First-principles data

r²SCAN+rVV10 run on YPd4Al8 in I4/mmm finished: share of the equilibrium shape on {001} = 0.7 %
r²SCAN+rVV10 run on Ga2GeTe in I-42d finished: share of the equilibrium shape on {001} = 0.0 %
r2SCAN run on Th3Ge2 in P4/mbm finished: share of the equilibrium shape on {001} = 1.2 %
r²SCAN+rVV10 run on AsBiIn₂ in I4̄2d, No. 122 finished: share of the equilibrium shape on {001} = 2 %
r2SCAN run on EuOs₂P₂ in I4/mmm, No. 139 finished: share of the equilibrium shape on {001} = 18.7 %
r2SCAN run on AlN₂Ti in P4/mmm, No. 123 finished: share of the equilibrium shape on {001} = 21.9 %
r²SCAN+rVV10 run on HfK₄Se₄ in P4₂/nmc, No. 137 finished: share of the equilibrium shape on {001} = 1.4 %
r²SCAN+rVV10 run on CuCd2InSe4 in I-42m finished: share of the equilibrium shape on {001} = 2.5 %
r2SCAN run on plattnerite (O₂Pb) finished: share of the equilibrium shape on {001} = 0.0 %
r²SCAN+rVV10 run on kesterite Cu₂Se₄SnZn finished: share of the equilibrium shape on {001} = 0.0 %
r²SCAN+rVV10 run on Bi₂MgSn in I4̄2d, No. 122 (remark: with most of the surface rearranged) finished: share of the equilibrium shape on {001} = 0.9 %
r2SCAN run on PdTa in P4/nmm, No. 129 finished: share of the equilibrium shape on {001} = 18.5 %
r2SCAN run on La2Y2O in P4/mmm finished: share of the equilibrium shape on {001} = 13.2 %
r²SCAN+rVV10 run on AsBiTl₂ in I4̄2d, No. 122 (remark: with most of the surface rearranged) finished: share of the equilibrium shape on {001} = 2 %
r2SCAN run on rutile O₂Ru finished: share of the equilibrium shape on {001} = 0.0 %
r²SCAN+rVV10 run on CdHg₂ in I4/mmm, No. 139 finished: share of the equilibrium shape on {001} = 0.0 %
r²SCAN+rVV10 run on AgGaSe₄Zn₂ in I4̄2m, No. 121 finished: share of the equilibrium shape on {001} = 2.9 %
r2SCAN run on Y4CSe3 in I4/mmm finished: share of the equilibrium shape on {001} = 24.7 %
r²SCAN+rVV10 run on PdSe in P4₂/m, No. 84 (remark: with most of the surface rearranged) finished: share of the equilibrium shape on {001} = 0.0 %
r²SCAN+rVV10 run on ordered Mg₀.₅Zn₀.₅S in P4̄m2, No. 115 finished: share of the equilibrium shape on {001} = 2.5 %
r2SCAN run on Eu4Bi2O in I4/mmm finished: share of the equilibrium shape on {001} = 38.1 %
PBEsol run on NiAs-type SbTi, face: (0 0 1) (remark: with most of the surface rearranged) finished: share of the equilibrium shape on {001} = 0.0 %
r²SCAN+rVV10 run on AuPb₃Rb in I4mm, No. 107 finished: share of the equilibrium shape on {001} = 4.3 %
r2SCAN run on GeOY in P4/nmm, No. 129 finished: share of the equilibrium shape on {001} = 8.1 %
r2SCAN run on Ba4Bi2O in I4/mmm finished: share of the equilibrium shape on {001} = 37.2 %
r2SCAN run on Ga₂OY₄ in I4/mmm, No. 139 finished: share of the equilibrium shape on {001} = 21.3 %
r²SCAN+rVV10 run on chalcopyrite As₂GeMg finished: share of the equilibrium shape on {001} = 0.0 %
PBEsol run on CCrGeV in P3̄m1, No. 164, face: (0 0 1) finished: share of the equilibrium shape on {001} = 9.8 %
r²SCAN+rVV10 run on Be4Te3Se in P-4m2 finished: share of the equilibrium shape on {001} = 0.0 %
r²SCAN+rVV10 run on SrIn4 in I4/mmm finished: share of the equilibrium shape on {001} = 2.1 %
r²SCAN+rVV10 run on Ag₂AsKO₄ in I4̄2m, No. 121 finished: share of the equilibrium shape on {001} = 7.9 %
r2SCAN run on LaIrGeO in P4/nmm finished: share of the equilibrium shape on {001} = 2.1 %